Simulation summary

| Formula | Space group | System | Functional | Remark | Defect formation energy [eV] |
|---|---|---|---|---|---|
| ordered Si0.875Ge0.125 | P-43m | neutral Ge on the Si site (next to 1 Ge and 3 Si), 32-atom cell, Ge-rich | DFT-PBE | doubtful: it includes the strain energy of another functional's geometry | 0.1 |
| ordered In0.125Ga0.875As | P1 | neutral Ga-site vacancy (site 7 of 7), 32-atom cell, from the pure elements | PBEsol+D3 | doubtful: it includes the strain energy of another functional's geometry | 2.9 |
| TiSiC2 | P3m1 | neutral C on the Si site (site 2 of 2), 32-atom cell, from the pure elements | vdW-DF-cx | doubtful: it includes the strain energy of another functional's geometry | 4.3 |
| rhombohedral antimony | - | neutral C interstitial, 32-atom cell, from the pure elements | PET-OMat-S (machine-learned potential) | - | 3.8 |
| M'-yttrium tantalate | P2/c | neutral Y on the Ta site, 24-atom cell, from the pure elements | SevenNet-0 (machine-learned potential) | - | 4.1 |
| ordered Ge0.25Si0.75O2 | Immm | neutral Ge on the Si site (site 2 of 2), 36-atom cell, from the pure elements | revPBE+D3(BJ) | doubtful: it includes the strain energy of another functional's geometry | 3.5 |
| Si3C | P-4m2 | neutral O interstitial, 32-atom cell, Si-rich | BLYP | doubtful: it includes the strain energy of another functional's geometry | -1.7 |
| ordered Ga1.5Al0.5O3 | Cm | neutral Ga-site vacancy (site 1 of 3), 30-atom cell, from the pure elements | WC | doubtful: it includes the strain energy of another functional's geometry | 9.7 |
| TaMoS2Se2 | P-6m2 | neutral Se on the Mo site, 24-atom cell, from the pure elements | r2SCAN+D3(BJ)-ATM | - | 5.2 |
| W2NiAl5 | P4/mmm | neutral Al-on-W antisite (next to 8 Al and 4 Ni), 32-atom cell, from the pure elements | DFT-PBE | doubtful: it includes the strain energy of another functional's geometry | 0.0 |
| NaReO4 | C2/c | neutral Na vacancy, 24-atom cell, from the pure elements | DFT-PBEsol | doubtful: it relaxed to a cell whose proportions differ from the given one's by over 8% | 5.7 |
| Ge7Si | P3m1 | neutral Si vacancy, 32-atom cell, Ge-rich | DFT-r2SCAN | doubtful: it includes the strain energy of another functional's geometry | 2.7 |